Within HSE06@PBE, the (11-20) facet of ferroelectric LiNbO3 (R3c) (10.4 Å film) is found to have an electron affinity of 2.82 eV. Experiment gives LiNbO3 (R3c) an electron affinity of 1.5 eV.
CaPbF4 (P2_1/m) was studied in GLLB-SC, where its calculated bandgap equals 7.83 eV.
Within optB86b-vdW, Sn2PbO4 (P4_2/mbc) (remark: doubtful: the gap is so narrow that the bands may be inverted) is found to have an average electron effective mass of 0.24 mₑ.
Within DFT-PBE, RbSrCl3 (P4/mbm) is found to have a calculated bandgap of 4.91 eV.